Calculated properties

With r²SCAN+D4, we obtain for the (100) face of Rb3AuI2 [I4/mmm, #139] (5.1-Å-thick slab) an EA of 1.44 eV.
Calculations on the (10-10) face of Ga5AlN3As3 [P31m, #157] (5.3-Å-thick slab) with HSE yield an EA of 4.00 eV.
Calculations on the (11-20) face of BeCdZnTe3 [P3m1, #156] (6.4-Å-thick slab) with WC yield an EA of 3.80 eV.
With HSE, we obtain for the (11-20) face of Pb2Cd2SnSe5 [R-3m, #166] (4.2-Å-thick slab) an EA of 3.26 eV.
With HISS, we obtain for the (100) surface of RbLiBr2 [Immm] (10.7 Å film) an EA of 1.60 eV.
With r²SCAN, we obtain for the (11-20) surface of MgZnSSe [R3m] (4.0 Å film) an EA of 2.99 eV.
Calculations on the (001) face of RhAsS [P213, #198] (11.5-Å-thick slab) with r²SCAN yield an EA of 4.76 eV.
With HSE06+D3, we obtain for an ultrathin sheet of SiSe2 [P-4m2, #115] (layer count 3) an EA of 3.43 eV.
Calculations on the (11-20) face of InGa3P3As [R3m, #160] (5.9-Å-thick slab) with r²SCAN+D4 yield an EA of 4.80 eV.
Calculations on the (001) face of TiSe2 [Fd-3m, #227] (5.0-Å-thick slab) with vdW-DF3-opt2 yield an EA of 5.30 eV.
Calculations on the (100) surface of RbZnInAs2 [C2/m] (13.5 Å film) with HSE yield an EA of 3.10 eV.
With GGA-PBEsol, we obtain for the (11-20) face of InSiO3 [P-31m, #162] (4.8-Å-thick slab) an EA of 4.81 eV.
Calculations on the (110) face of Cs2ThH2S4 [P-1, #2] (9.8-Å-thick slab) with r²SCAN+SOC yield an EA of 1.76 eV.
With HSE, we obtain for the (010) surface of RuBiSb [P21/c] (13.6 Å film) an EA of 4.37 eV.
With GGA-PBEsol, we obtain for the (100) face of Na2CdSnS4 [I-4, #82] (16.1-Å-thick slab) an EA of 4.16 eV.
With HISS, we obtain for the (11-20) face of Cd5S2Se3 [R3m, #160] (6.3-Å-thick slab) an EA of 3.74 eV.
Calculations on the (11-20) face of SrHOI [P63mc, #186] (4.2-Å-thick slab) with r²SCAN+D4 yield an EA of 1.66 eV.
With HSE, we obtain for the (100) face of Cu2InAlS4 [I-42m, #121] (10.8-Å-thick slab) an EA of 3.70 eV.
With GGA-PBEsol, we obtain for the (11-20) face of CsYSnCl6 [P312, #149] (14.3-Å-thick slab) an EA of 2.69 eV.
Calculations on the (110) surface of In6HgTe4 [P-1] (4.0 Å film) with MS-PBEl yield an EA of 4.00 eV.
With SCAN+rVV10, we obtain for the (010) face of Sc4N2Se3 [C2/m, #12] (7.3-Å-thick slab) an EA of 3.32 eV.
With GGA-PBEsol, we obtain for the (11-20) surface of CaHgO2 [P63/mmc] (7.1 Å film) an EA of 2.57 eV.
With HSE, we obtain for the (100) surface of Mg3SSe2 [Immm] (9.5 Å film) an EA of 3.51 eV.
Calculations on a film, in (110) orientation, of Tl5BiTe4 (approximately 9 Å thick, indexed in the ordered unit cell, with Ag on the outermost Tl sites) with HSE12s yield an EA of 3.75 eV.